Simulation summary

HgZnS2 (P3m1, trigonal), Zn_{Hg}^{×}, 36-site supercell, all Δμ = 0 relative to the elemental phases
functional: DFT (PBE)
formation energy: -1.4 eV

Ga2SeS, V_{Ga}^{×} (next to 1 Ga, 2 S and 1 Se) in a sheet, 36-site supercell, all Δμ = 0 relative to the elemental phases
functional: MACE-MPA-0 (machine-learned potential)
formation energy: 2.2 eV

In3Ga2PAs4 (Cm), neutral In interstitial, 30-atom cell, from the pure elements
functional: DFT (PBE)
remark: doubtful: it includes the strain energy of another functional's geometry
formation energy: 3.2 eV

MgCu2-type ZrW2, V_{Zr}^{×}, 24-atom supercell, W-rich conditions
functional: DFT (PBEsol)
remark: doubtful: it includes the strain energy of another functional's geometry
formation energy: 6.4 eV

Hf3ZrO8 (P1, triclinic), V_{O}^{×} (site 1 of 8), 24-site supercell, all Δμ = 0 relative to the elemental phases
functional: SevenNet-l3i5 (machine-learned potential)
formation energy: 6.6 eV

L12 TiZn3 (Pm-3m, cubic), V_{Zn}^{×}, 32-atom supercell, Ti-rich conditions
functional: PET-OMAD-S (machine-learned potential)
formation energy: 1.4 eV

ZrTiC2 (R-3m, rhombohedral), Ti_{Zr}^{×}, 28-site supercell, all Δμ = 0 relative to the elemental phases
functional: LAK
remark: doubtful: it includes the strain energy of another functional's geometry
formation energy: 0.0 eV

hexagonal diamond Si (P63/mmc, hexagonal), H_{i}^{×}, 36-site supercell, all Δμ = 0 relative to the elemental phases
functional: DFT (r2SCAN)
formation energy: 1.7 eV

Sn2SSe3 (P-1), neutral Se vacancy (site 3 of 3), 24-atom cell, from the pure elements
functional: PBE+D3(BJ)
formation energy: 1.4 eV

MnVC2 (P-6m2, hexagonal), v_{V}^{×}, 36-site supercell, all Δμ = 0 relative to the elemental phases
functional: r²SCAN+rVV10
remark: doubtful: it includes the strain energy of another functional's geometry
formation energy: 4.4 eV

Sr2TiO4 (Immm, orthorhombic), V_{Ti}^{×}, -0.75% biaxial (100) strain, 35-atom supercell, elemental reference states
functional: MACE-MPA-0 (machine-learned potential)
formation energy: 14.3 eV

NbSn2S4Se2 (P3m1, trigonal), Sn_{i}^{×}, 36-site supercell, all Δμ = 0 relative to the elemental phases
functional: PBE+D3(BJ)
formation energy: 0.8 eV

C54-TiSi2, V_{Ti}^{×}, 36-atom supercell, Si-rich conditions
functional: DFT (PBE)
remark: doubtful: it includes the strain energy of another functional's geometry
formation energy: 2.1 eV

monoclinic ZrO2 (P21/c), neutral O vacancy (4-fold site), 24-atom cell, O-rich
functional: SevenNet-0 (machine-learned potential)
formation energy: 6.3 eV

ZnCd2Se2Te (P3m1, trigonal), Zn_{Te}^{×}, 24-site supercell, all Δμ = 0 relative to the elemental phases
functional: DFT (PBE)
remark: doubtful
formation energy: 3.0 eV

cubic antiperovskite Na3OCl, Li_{i}^{×}, 35-site supercell, all Δμ = 0 relative to the elemental phases
functional: DFT-LDA
formation energy: 1.3 eV

RuIr3O8 (Cmmm, orthorhombic), V_{Ir}^{×} (site 2 of 2), 24-site supercell, all Δμ = 0 relative to the elemental phases
functional: RPBE
remark: doubtful: it includes the strain energy of another functional's geometry
formation energy: 2.2 eV

WHfSTe3, Te_{S}^{×} in a sheet, 36-site supercell, all Δμ = 0 relative to the elemental phases
functional: PET-OMAD-S (machine-learned potential)
formation energy: 1.2 eV

HfZrGe2O8 (I-4, tetragonal), V_{Ge}^{×} (site 1 of 2), 24-site supercell, all Δμ = 0 relative to the elemental phases
functional: MACE-MPA-0 (machine-learned potential)
formation energy: 10.3 eV

CoSi2 (I4/mmm, tetragonal), C_{i}^{×}, (001) biaxial strain ε = -1.2%, 24-atom cell, Si-rich limit
functional: SCAN
remark: doubtful: it includes the strain energy of another functional's geometry
formation energy: 3.1 eV

Sr2HfTiO6 (I4/m, tetragonal), V_{O}^{×} (4-fold site), 30-site supercell, all Δμ = 0 relative to the elemental phases
functional: DFT (PBEsol)
formation energy: 6.4 eV

CrPS4 (C2/m, monoclinic), P_{Cr}^{×}, 36-site supercell, all Δμ = 0 relative to the elemental phases
functional: r²SCAN+rVV10
formation energy: 3.2 eV

CdB4Sn (Pmmm, orthorhombic), N_{i}^{×}, 24-site supercell, all Δμ = 0 relative to the elemental phases
functional: DFT (r2SCAN)
formation energy: 5.6 eV

MgCdZn2S4 (P3m1, trigonal), F_{i}^{×}, +1.5% biaxial (0001) strain, 32-atom supercell, elemental reference states
functional: SevenNet-0+D3(BJ) (machine-learned potential)
formation energy: -2.5 eV

As2Se3 (C2/m, monoclinic), V_{Se}^{×} (site 1 of 3), 30-atom supercell, Se-rich conditions
functional: PBE+D3(BJ)
formation energy: 1.6 eV

GaAlPAs (R3m, rhombohedral), V_{As}^{×}, 28-site supercell, all Δμ = 0 relative to the elemental phases
functional: DFT-LDA
remark: doubtful: it includes the strain energy of another functional's geometry
formation energy: 3.9 eV

PtPdTe2Se2 (Pm), neutral Te-on-Pd antisite, 24-atom cell, from the pure elements
functional: DFT (PBE)
formation energy: 1.4 eV

Si4GeC3 (Cm, monoclinic), Si_{Ge}^{×}, 32-site supercell, all Δμ = 0 relative to the elemental phases
functional: DFT (PBE)
remark: doubtful
formation energy: -0.4 eV

wurtzite AlP (P63mc, hexagonal), P_{Al}^{×}, 36-atom supercell, P-rich conditions
functional: DFT (PBE)
remark: doubtful: it includes the strain energy of another functional's geometry
formation energy: 1.6 eV

Ag5CuSn2 (Pmm2), neutral Ag vacancy (site 2 of 3), 32-atom cell, from the pure elements
functional: DFT (PBE)
formation energy: 0.4 eV

Ge2Si3C3Sn2 (Cm, monoclinic), V_{Sn}^{×} (4-fold site), 30-site supercell, all Δμ = 0 relative to the elemental phases
functional: DFT (PBEsol)
formation energy: 5.5 eV

In2GaTe3 (Immm), neutral Te-on-In antisite, 30-atom cell, from the pure elements
functional: MACE-MPA-0 (machine-learned potential)
formation energy: 0.8 eV